First-principles data

At the DFT-LDA level, In2BrI (#8) ((001)-plane biaxial strain: +2%, cell clamped out of plane) shows a strain energy of 4.090 meV/atom and a mean biaxial stress (tension positive) of 1.037 GPa.
At the MACE-MPA-0 (machine-learned potential) level, In2PSb (#156) shows a bulk elastic modulus of 50 GPa.
According to DFT-LDA, ZrTi2Pb2Sn2 (Fmmm) (remark: doubtful: it relaxed to a cell whose proportions differ from the given one's by over 8%) has a DOS near E_F (about ±0.2 eV) of 0.681 states/eV per atom.
At the r2SCAN meta-GGA level, SiTi (Fm-3m) (-0.5% biaxial strain in the (001) plane) shows a mean atomic volume of 16.3 A^3/atom.
According to r2SCAN meta-GGA, TiMoS3 (#11) (ε_biax = -1.5% in the (001) plane) has a unit-cell parameter a of 6.045 Å, a lattice constant b of 3.236 Å, a c-axis length of 8.805 Å, a calculated density of 4.796 g/cm3, a mean nearest-neighbour distance of 2.385 Å and a shortest bond length from Mo to its first coordination sphere of 2.339 Å.
According to DFT (PBE), BiLuO3 (#156) (remark: without LO-TO splitting) has a top zone-centre optical mode of 458 1/cm.
At the DFT (PBEsol) level, PbGe (#156) shows a DOS near E_F (about ±0.2 eV) of 0.389 states/eV per atom.
According to PET-OMat-S (machine-learned potential), Sc5In3N8 (Pmm2) has a G_H of 111.6 GPa, a Hill-averaged Young's modulus of 277.3 GPa, a Poisson's ratio (Voigt–Reuss–Hill average) of 0.243, a longitudinal sound speed in the polycrystalline material of 7.494 km/s, an isotropic aggregate V_S of 4.368 km/s and a Debye temperature from elastic wave velocities of 628.5 K.